With DFT (r2SCAN), we obtain for the (102) surface of TmHgO (space group P4/nmm) an E_surf of 0.86 J m⁻².
With DFT (r2SCAN), we obtain for the (20-21) surface of TmNi6Si4 (space group P-6m2) (no spin) an E_surf of 1.75 J m⁻².